Computed values

harmonic transition-state theory on RPBE//rev-vdW-DF2 gives the reaction Ru(chd)(CO)3* → Ru(CO)3* + chd* on Ru(0001) precovered with 5.0 O per nm² (1.59 nm² cell, chd: 1,3-cyclohexadiene) (remark: the path may rise further; any barrier to entering the layer is left out; only an estimate, as no saddle converged; may be too fast, as any rise to the separated fragments isn't counted) a log₁₀ of the reaction probability per gas-surface collision at 300 °C, without blocking by the layer of -23.5.

PBEsol (partly with r²SCAN force constants) + T-matrix and Boltzmann transport predicts that N on O's site in ZnInGaO4 [R3m] (ordered model, (3 Ga + 1 Zn)-coordinated O site, charge -1, no free-carrier scattering, 1e20 defects/cm³, averaged over directions) (remark: the same calculation in r2SCAN missed its lab check on dopants that give free carriers; the defect's scattering is probably a little low; the real, disordered material conducts heat much less well) has a κ_lat at room temperature with the defect modeled as a pure force-constant perturbation of 22.4 W/mK.

RPBE on r²SCAN geometries predicts that vacancy-mediated migration of Ru in Zr [P6₃/mmc] (occupying the Zr lattice site, associated with a missing Zr atom) (remark: not checked against measurements) has a migration barrier within the (001) plane of 0.76 eV, a peak energy of the highest impurity–vacancy exchange step, measured from the most strongly bound impurity–vacancy pair of 0.76 eV and a binding energy of the solute–vacancy pair (positive values mean binding) of 0.19 eV.

LAK on r²SCAN geometries gives a Zn atom (bonded to 4 O; 3.37 Å from the defect) at an O vacancy (charge 0; the missing O was bonded to 1 Ga and 2 Zn; nearest metals Ga at 1.5 Å, Zn at 1.7 Å, Zn at 1.7 Å, Zn at 3.4 Å and Zn at 3.4 Å) in a-InGaZnO (In:Ga:Zn = 1:1:4) (remark: such values missed their lab check; a learned potential made the glass) a C_Q(⁶⁷Zn) of -19.2 MHz.

LDA + Landauer transport gives Mn at the Σ11 (113)[1-10] symmetric tilt grain boundary in fcc Ir (substituting for Ir, 8.16 solute atoms per nm²) (remark: the same calculation in r2SCAN missed its lab check on pure metals' clean boundaries; what a magnetic solute adds depends strongly on the functional; may not be converged) a RA_doped − RA_clean of 0.204 fΩ m², a RA of 0.480 fΩ m², an average reflection probability R of 49.7 % and a Landauer conductance divided by cross-sectional area of 1.035 ×10¹⁵ S/m².

scalar-relativistic ωB97M-V predicts that the phosphorus–palladium neutral-atom pair in isolation (lowest-energy electronic solution found, head-on encounter, energy as E_CM) (remark: not checked against measurements) has a minimum internuclear distance at a collision energy of 1000 eV of 0.541 Å and a minimum internuclear distance at a collision energy of 3000 eV of 0.3696 Å.

r²SCAN with HSE06 band edges gives Si on O's site in tetragonal PbTiO3 [P4mm] (on the 1b site with 1 Ti neighbours at a mean 1.76 Å) (remark: a charge may not be stable; an unsure finite-size correction; a lower state may be missing; the host's gap is unsure) a transition level ε(6+/2+) measured from the VBM of 2.34 eV and a transition level ε(6+/2+) measured down from the CBM of 0.71 eV.

PBE0-D3(BJ)//ωB97X-D3(BJ) predicts that the gas-phase dissociative electron attachment e⁻ + CrOF3 → CrF3⁻ + O (remark: not checked against measurements) has a thermochemical onset at 0 K of 1.22 eV.

hybrid DFT (HSE06) predicts that an Al atom (bonded to 4 O at 1.74 to 1.79 Å; 3.5 Å from the defect's centre; 3.7 Å into the amorphous Al2O3 from the interface) at an O vacancy (charge +2; 5.4 Å into the amorphous Al2O3 from the interface) in a stack of a-Al₂O₃/(2̄01) β-Ga₂O₃ heterostructure (remark: one small model of the interface; the glass has partly ordered; includes a wider rearrangement of the stack; atoms move off their sites) has an aluminum partial atomic charge (IAO scheme, ground state) of 1.34 e.

r²SCAN+rVV10 gives a single NH₃ molecule on a free-standing h-BN monolayer with a pore formed by removing one six-membered ring and passivating each of the 6 edge atoms with one H (remark: r2SCAN+rVV10 missed its lab check on the few such cases measured; the molecule can also react with the sheet) a physical adsorption energy (negative = energetically favorable) of -0.244 eV.

harmonic transition-state theory on r²SCAN+rVV10//rev-vdW-DF2 predicts that the reaction cyclo[CH2CH2CHCHCH]* → CpH* + H* on Al-terminated Al3Ta(110) (remark: the same calculation in rev-vdW-DF2 missed its lab check on barriers) has a lg(k_fwd/s⁻¹) at 200 °C of 1.0, a lg(k_fwd/s⁻¹) at 300 °C of 3.1, a lg(k_fwd/s⁻¹) at 400 °C of 4.7 and a log10 of the reverse rate constant in s⁻¹ at 300 °C, per site at unit coverages of 10.0.

PBE0-D3(BJ)//ωB97X-D3(BJ) gives the gas-phase abstraction reaction of TaBr₅ with SiCl₃ to give TaBr₄ and SiBrCl₃ (remark: the same calculation in ωB97M-V missed its lab check on transition metals' reaction enthalpies; strong spin-orbit coupling is left out) a Δ_rH(298 K) of -103.5 kJ/mol.

DFT (r2SCAN) predicts that Lu-doped wurtzite AlN with Lu on 33.3% of cation sites ((0001) film, equibiaxial strain +3%, one SQS realization, cell contents Al₃₂Lu₁₆N₄₈) (remark: not checked against measurements) has a √(C_33^D/ρ) of 6.44 km/s.

hybrid DFT (HSE06) predicts that Ge on Si's site next to interstitial F in alpha-quartz SiO2 [P3221] (charge 0, spin 1/2, about C1 symmetry, nucleus: Ge with 4 O at 1.72 to 1.97 Å and 1 F at 1.82 Å, part of the defect, 1.97 Å from the atom with the most spin) (remark: HSE06, which gave the structure, may spread the hole too far; the isotropic part lacks core polarization) has a principal HFCC A(⁷³Ge), smallest in magnitude of 11.0 MHz, a germanium-73 hyperfine tensor eigenvalue with the middle absolute value of 11.2 MHz and a ⁷³Ge A-tensor eigenvalue of largest magnitude of 12.7 MHz.

DFT (r2SCAN) gives C on O's site in HfZrO4 [Pc] (polar orthorhombic phase, Hf and Zr in alternate (001) planes, charge +2, on the O site with 2 Hf at 2.12 to 2.24 Å and 2 Zr at 2.15 to 2.26 Å) a Q_O (Bader, single atom at r = 2.8 Å from the defect centre) of -1.34 e, a Q_Hf (Bader, single atom at r = 3.0 Å from the defect centre) of 2.62 e, a Q_O (Bader, single atom at r = 3.0 Å from the defect centre) of -1.34 e, a Q_O (Bader, single atom at r = 3.1 Å from the defect centre) of -1.31 e, a Q_O (Bader, single atom at r = 3.5 Å from the defect centre) of -1.33 e and a Q_Zr (Bader, single atom at r = 3.5 Å from the defect centre) of 2.66 e.

r²SCAN on r²SCAN+rVV10 geometries gives a free-standing (111) film of 5 cation layers cut from cubic (Fm-3m) HfO2 (at -1.5% biaxial strain, bare, held to its symmetry) (remark: not checked against measurements) a bulk energy change from the unstrained monoclinic (P21/c) phase to the parent crystal at the slab's strain of 252.9 meV per cation.